{"compound": "europium rhodium boride EuRh3B2", "space_group": "#191", "method": "r2SCAN+U", "average spin moment ms per Eu site including the moments it induces [Bohr magnetons]": 7.05}
{"compound": "Sr3MnNb2O9", "space_group": "P-3m1", "method": "r2SCAN+U", "average spin moment ms per Mn site including the moments it induces [Bohr magnetons]": 5}
{"compound": "Ba3FeO5", "space_group": "Pnma", "method": "r2SCAN+U", "average spin moment ms per Fe site including the moments it induces [Bohr magnetons]": 4}
{"compound": "FeClF", "space_group": "#131", "method": "r2SCAN+U", "average spin moment ms per Fe site including the moments it induces [Bohr magnetons]": 4}
{"compound": "intermetallic TiVZn2", "space_group": "#123", "method": "r²SCAN", "average spin moment ms per V site including the moments it induces [Bohr magnetons]": 1.15}
{"compound": "rubidium chromium fluoride RbCrF6", "space_group": "#148", "method": "r2SCAN+U", "average spin moment ms per Cr site including the moments it induces [Bohr magnetons]": 1}
{"compound": "calcium vanadium oxide Ca2VO4", "space_group": "#55", "method": "r2SCAN+U", "average spin moment ms per V site including the moments it induces [Bohr magnetons]": 1}
{"compound": "Na3LiTc2O6", "space_group": "C2/m", "method": "r²SCAN", "average spin moment ms per Tc site including the moments it induces [Bohr magnetons]": 2.86}
{"compound": "AgS2O6F2", "space_group": "#2", "method": "r2SCAN+rVV10", "average spin moment ms per Ag site including the moments it induces [Bohr magnetons]": 1}
{"compound": "LaCuTa2O7Br", "space_group": "P4/mmm", "method": "r²SCAN", "average spin moment ms per Cu site including the moments it induces [Bohr magnetons]": 0.86}
{"compound": "rubidium gadolinium iridium oxide Rb2GdIrO6", "space_group": "#225", "method": "r²SCAN", "remark": "With all its spins parallel, the crystal lies 30 meV per spin above this order in r2SCAN, which is far more than in the model. So its spins don't follow the model, and none of these values can be relied on", "average spin moment ms per Gd site including the moments it induces [Bohr magnetons]": 5.66}
{"compound": "cubic Cs2NaFeCl6", "method": "r2SCAN+U+rVV10", "average spin moment ms per Fe site including the moments it induces [Bohr magnetons]": 5}
{"compound": "nickel niobium oxide NiNb2O6", "space_group": "#12", "method": "r2SCAN+U", "remark": "Some of its fitted couplings may be false, so none of these values can be relied on", "average spin moment ms per Ni site including the moments it induces [Bohr magnetons]": 2}
{"compound": "Ru(TeO3)2", "space_group": "#14", "method": "r²SCAN", "average spin moment ms per Ru site including the moments it induces [Bohr magnetons]": 2}
{"compound": "lithium magnesium manganese oxide LiMg2MnO4", "space_group": "#119", "method": "r²SCAN", "average spin moment ms per Mn site including the moments it induces [Bohr magnetons]": 3.99}
{"compound": "TiGeMoO6", "space_group": "P-31c", "method": "r2SCAN+U", "average spin moment ms per Mo site including the moments it induces [Bohr magnetons]": 2}
{"compound": "schafarzikite-type MnSb2O4", "method": "r²SCAN", "average spin moment ms per Mn site including the moments it induces [Bohr magnetons]": 4.96}
{"compound": "Mn(NO3)2", "space_group": "#205", "method": "r2SCAN+U", "average spin moment ms per Mn site including the moments it induces [Bohr magnetons]": 5}
{"compound": "Cs2CrBr2Cl2", "space_group": "#64", "method": "r2SCAN+U+rVV10", "average spin moment ms per Cr site including the moments it induces [Bohr magnetons]": 4}
{"compound": "Rb3VOF5", "space_group": "#107", "method": "r2SCAN+U", "average spin moment ms per V site including the moments it induces [Bohr magnetons]": 1}
{"compound": "Ca2Fe2As2N", "space_group": "#12", "method": "r²SCAN", "average spin moment ms per Fe site including the moments it induces [Bohr magnetons]": 3.33}
{"compound": "K2RuCl2F4", "space_group": "#12", "method": "r²SCAN", "average spin moment ms per Ru site including the moments it induces [Bohr magnetons]": 2}
{"compound": "iron aluminum selenide FeAl2Se4", "space_group": "#82", "method": "r²SCAN", "average spin moment ms per Fe site including the moments it induces [Bohr magnetons]": 4}
{"compound": "FeC4PH12Br4", "space_group": "#216", "method": "r2SCAN+rVV10", "average spin moment ms per Fe site including the moments it induces [Bohr magnetons]": 5}